1. cubic LaNi₄Bi₁₂ (Im3̄): r2SCAN+rVV10 average energy of a set of vacancies 0.96 eV